Compound; Space group; System; experiment; Method; Remark; Result
3C-SiC; -; -; formation enthalpy -65.3 kJ/mol (β, cubic, 298 K); LDA; -; formation energy -0.3 eV per atom
monoclinic PtNiGeSi; Pm; +1% biaxial strain in the (100) plane; -; PBE; -; "density of states within about 0.2 eV of the Fermi level 0.306 states/eV per atom; energy relative to the unstrained cell 1.989 meV/atom; mean in-plane stress, positive in tension 1.956 GPa"
CuCoTiO4; Imma; -; -; PET-OMAD-S (machine-learned potential); -; bulk modulus 188 GPa
rhombohedral Ti3GaO6; R3; -; -; SevenNet-l3i5 (machine-learned potential); -; volume 11 Å³ per atom
hexagonal VNbC2; P-6m2; -; -; MACE-MPA-0 (machine-learned potential); -; formation energy -0.3 eV per atom
SnPtS4; C2/m; at 3 GPa; -; PBE+D3(BJ); -; volume 19 Å³ per atom
GeSiO4; P21; +0.75% biaxial strain in the (001) plane; -; PBE; -; mean electron effective mass 0.57 electron masses
TaWC2; R-3m; -; -; PBE; doubtful: the k-mesh, or the interpolation on it, may be too coarse; density of states within about 0.2 eV of the Fermi level 0.380 states/eV per atom
rhombohedral InScN2; R3m; -; -; MS2; -; hole mass (harmonic mean over directions) 0.901 m_e
rhombohedral GeSiCSn; R3m; -; -; PBEsol; -; volume 18 Å³ per atom
trigonal AuGaTe2; P-3m1; -; -; r2SCAN; -; volume 25 Å³ per atom
rhombohedral MgSnAs2; R3m; -; -; SCAN; doubtful: it includes the strain energy of another functional's geometry; formation energy -0.3 eV per atom